Simulation summary

Calculations on RbPb₂Br₅ (I4/mcm) with r2SCAN+rVV10 (remark: without LO-TO splitting) yield an ω_max(Γ) of 147 1/cm.
With r2SCAN, we obtain for La₃CuSnS₇ (P6₃) a V/N of 23.6 Å³/atom.
With r2SCAN+rVV10, we obtain for Cs₂Rb₂PtH₄ (I4/mmm) a formation enthalpy of -0.32 eV/atom.
With r2SCAN+rVV10, we obtain for Rb₃AuPb₄ (Imm2) a calculated density of 6.57 g cm⁻³ and an energy above the convex hull of competing phases of 27 meV atom⁻¹.
Calculations on CaMgP₂Se₆ (R3) with r2SCAN+rVV10 yield a calculated band-gap energy of 2.48 eV.
Calculations on KAlAs₂ (P4₂/mnm) with r2SCAN+rVV10 yield a magnetic moment per atom of 0.00 μB/atom.
With the Wannier-Mott model (on r2SCAN's masses and permittivity), we obtain for Pb2InBr5 (I4/mcm) a Wannier-Mott exciton radius of 8.0 Å and an exciton binding energy in the hydrogenic Wannier model of 0.157 eV.
With r2SCAN, we obtain for Ba3Ga2O5Cl2 (I213) a magnetic moment per atom of 0.00 μB/atom.
Calculations on KAuBr₂ (I4/mcm) with r2SCAN+rVV10 yield a calculated density of 5.34 g cm⁻³, an energy above the convex hull of competing phases of 62 meV atom⁻¹ and an E_coh per atom of 2.94 eV/atom.
With r2SCAN, we obtain for Co2P (Fm-3m) a phonon-limited resistivity at 300 K along the most conductive direction (r2SCAN) of 4.59 μΩ cm, a resistivity anisotropy ρ_max/ρ_min (r2SCAN) of 1, a phonon contribution to the electrical resistivity at 77 K (Ziman formula) of 0.41 μΩ cm, a r2SCAN phonon-limited TCR at 300 K of 0.41 % per K, a Drude relaxation time at 300 K (r2SCAN) of 30.0 fs and a plasma energy ħω_p (r2SCAN) of 5.96 eV.
Calculations on BeThB₂O₆ (Pca2₁) with r2SCAN yield a formation enthalpy of -3.12 eV/atom.
With HSE06, we obtain for Rb₂PdO₂ (Immm) a calculated minimum direct band gap of 3.05 eV.
Calculations on Pt2Cu2H (Fd-3m) with r2SCAN yield a calculated band-gap energy of 0.00 eV.
With r2SCAN, we obtain for Li₁₅Cu₈Si₆ (P-3) (wavelength: 633, thickness: 10) a color coordinate difference a* − b* of -24.
With DD-r2SCANH, we obtain for lithium calcium silicate (Li₂CaSiO₄) (Pmn2₁) a calculated band-gap energy of 8.91 eV.
Calculations on LiPdCuSi (F-43m) with linear response in r2SCAN yield a λ of 0.46.
With r2SCAN, we obtain for LaGaN₂ (I-42d) a conduction-band density of states effective mass of 1.81 m0, a m*e along the lightest axis of 0.56 m0, a heaviest principal electron mass of 1.02 m0, a splitting between the lowest and next conduction bands at the conduction band minimum of 1.10 eV, a valence-band DOS effective mass of 3.37 m0 and a hole effective mass in the lightest direction of 0.80 m0.
Calculations on KGeSiH (P3m1) with r2SCAN yield a calculated density of 2.82 g cm⁻³, an energy above the convex hull of competing phases of 30 meV atom⁻¹ and an E_coh per atom of 3.09 eV/atom.
With optB86b-vdW, we obtain for YScTe₃ (R3m) a calculated density of 5.44 g cm⁻³ and an energy above the convex hull of competing phases of 68 meV atom⁻¹.
Calculations on Rb₂KTlCl₄ (R-3m) with r2SCAN yield an ion-clamped dielectric constant of 3.08.
Calculations on PbPtO3 (R-3) with r2SCAN yield a formation enthalpy of -0.89 eV/atom.
With PBE, we obtain for CaIrGa (Pnma) a formation enthalpy of -0.60 eV/atom.
With r2SCAN, we obtain for PbSiO3 (P2/c) an effective mass of electrons of 1.11 m0.
With r2SCAN, we obtain for ordered Cs₀.₅Rb₀.₅Au (Fm-3m) a formation enthalpy of -0.32 eV/atom.